* WPdGe (P-62m), on the lattice of TiPdGe: GGA-PBE ⟨d_NN⟩ 2.572 Å, mean distance between the tungsten site and the 11 closest atoms 2.868 Å